DFT results

Ba2Cr2Se3S (Pm) | PBE | E$_f$ -1.23 eV atom⁻¹
ZrCl3 (P3112) | r2SCAN+rVV10 | E$_f$ -2.06 eV atom⁻¹ [lab value: ZrCl3 (phase not stated): formation enthalpy -179 kcal/mol (single crystal, 298.15 K)]
SrMgMn2Sn2 (P4/nmm) | r²SCAN | E$_f$ -0.31 eV atom⁻¹
Ba$_2$MnO$_6$Ta (#139) | r²SCAN | E$_f$ -3.02 eV atom⁻¹
beryllium carbonate (#167), no spin | PBE | E$_f$ -1.62 eV atom⁻¹ [lab value: BeCO3 (phase not stated): formation enthalpy -234.6 kcal/mol (298 K)]
CuLi$_2$MnP$_2$ (#122) | r²SCAN | E$_f$ -0.55 eV atom⁻¹
InLu$_2$Pt$_2$ (#127) | r²SCAN | E$_f$ -1.18 eV atom⁻¹
F$_6$NbZr (#225) | r²SCAN | E$_f$ -3.38 eV atom⁻¹
CsRb$_3$S$_2$ (#11) | r2SCAN+rVV10 | E$_f$ -1.25 eV atom⁻¹
AgC$_2$K (#123) | r2SCAN+rVV10 | E$_f$ 0.36 eV atom⁻¹
TaMn (P4/nmm) | r²SCAN | E$_f$ 0.03 eV atom⁻¹
cubic perovskite LaNiO$_3$ | r²SCAN | E$_f$ -2.47 eV atom⁻¹
Na2HgF4 (Cmmm) | HSE06 | E$_f$ -2.20 eV atom⁻¹
CoF$_6$KNi (#131) | r2SCAN+U | E$_f$ -2.42 eV atom⁻¹
Cu$_3$NaTe$_2$ (#166) | r²SCAN | E$_f$ -0.29 eV atom⁻¹
BeF$_6$Si (#148) | r²SCAN | E$_f$ -3.33 eV atom⁻¹
TmNi2B2 (C2/c) | PBE | E$_f$ -0.42 eV atom⁻¹
AuCl$_6$FeRb$_2$ (#139) | r2SCAN+rVV10 | E$_f$ -1.45 eV atom⁻¹
Cd$_3$FeO$_{16}$S$_4$ (#6) | r²SCAN | E$_f$ -1.50 eV atom⁻¹
B$_8$NbV (#47) | PBE | E$_f$ -0.18 eV atom⁻¹
Ba2Bi2Te (Fmmm) | PBE | E$_f$ -1.02 eV atom⁻¹
Cd$_2$NiY$_6$ (#71) | r²SCAN | E$_f$ -0.24 eV atom⁻¹
CdMg$_2$Sb$_2$ (#8) | r2SCAN+rVV10 | E$_f$ -0.30 eV atom⁻¹
Ba$_2$BiEuO$_6$ (#148) | r2SCAN+rVV10 | E$_f$ -2.56 eV atom⁻¹